DFT results

At the PBE0-D3(BJ)//ωB97X-D3(BJ) level, electron-impact ion-pair formation from gas-phase MoO2Cl2(OH2) giving MoO2Cl(OH2)⁺ and Cl⁻ (remark: not checked against measurements) shows a thermochemical threshold energy at 0 K of 7.76 eV.
According to RPBE-D3(0) on r2SCAN+rVV10 geometries, one Br atom on free-standing pristine monolayer h-BN (at the transition state for passing through) (remark: bonds of the sheet break open) has a net spin moment of 1 μB.